Calculated properties

crystal & system & functional & remark & result \\
\hline
β-Ga$_{2}$O$_{3}$ (space group C2/m) doped with 1.6×10²¹ cm⁻³ Ti (4.17% substitution on the Ga sublattice) & periodic array of neutral dopants, site beside 6 O, at the undoped r2SCAN lattice, site symmetry m & r²SCAN & not checked against measurements & average linear lattice expansion if the cell were free to relax 0.211 %; lattice strain along a if the cell were freed 0.122 %; lattice strain along b if the cell were freed 0.341 %; lattice strain normal to a and b if the cell were freed 0.170 %; fractional lattice constant change divided by dopant number density 1.33 Å³; theoretical E$_{g}$(strained) − E$_{g}$(unstrained) for the dopant-induced lattice strain alone -0.050 eV \\
In-doped Si (Fd-3m, 7.7×10²⁰ cm⁻³, 1.56 at.% substitutional In) & periodically repeated neutral dopants, lattice constants fixed at the undoped r2SCAN values & r²SCAN & - & average linear lattice expansion if the cell were free to relax 0.304 %; fractional lattice constant change divided by dopant number density 3.93 Å³ \\
GaN (P63mc) with Se on 2.78% of the N sites (1.2×10²¹ cm⁻³) & periodic array of neutral dopants, at the undoped r2SCAN lattice & r²SCAN & not checked against measurements & average linear lattice expansion if the cell were free to relax 0.863 %; fractional change in the c lattice constant if the supercell were relaxed 0.975 %; basal-plane strain upon cell relaxation 0.808 %; fractional lattice constant change divided by dopant number density 7.07 Å³; theoretical E$_{g}$(strained) − E$_{g}$(unstrained) for the dopant-induced lattice strain alone -0.179 eV \\
B-substituted SiGe (F-43m, 3.7% B occupancy on the Si site, 8.7×10²⁰ cm⁻³) & ordered alloy host at its undoped r2SCAN lattice constants, with a periodic neutral impurity array & r²SCAN & not checked against measurements & average linear lattice expansion if the cell were free to relax -0.479 %; fractional lattice constant change divided by dopant number density -5.52 Å³; theoretical E$_{g}$(strained) − E$_{g}$(unstrained) for the dopant-induced lattice strain alone -0.022 eV \\
Se-substituted InAs (F-43m, 3.7% Se occupancy on the As site, 6.6×10²⁰ cm⁻³) & periodically arranged neutral dopants, cell fixed to the undoped r2SCAN+rVV10 one & r²SCAN & not checked against measurements; rough, as the carriers share unlike valleys & average linear lattice expansion if the cell were free to relax 0.263 %; fractional lattice constant change divided by dopant number density 3.99 Å³; theoretical E$_{g}$(strained) − E$_{g}$(unstrained) for the dopant-induced lattice strain alone -0.043 eV \\
2H-phase MoS$_{2}$ (P63/mmc) with 4.17% Ta-for-Mo substitution (dopant concentration 7.7×10²⁰ cm⁻³) & bulk layered phase, periodic dopants (q = 0), cell fixed to the undoped r2SCAN+rVV10 lattice & r2SCAN+rVV10 & not checked against measurements & average linear lattice expansion if the cell were free to relax -0.059 %; fractional change in the c lattice constant if the supercell were relaxed -0.843 %; basal-plane strain upon cell relaxation 0.333 %; fractional lattice constant change divided by dopant number density -0.76 Å³; theoretical E$_{g}$(strained) − E$_{g}$(unstrained) for the dopant-induced lattice strain alone -0.051 eV \\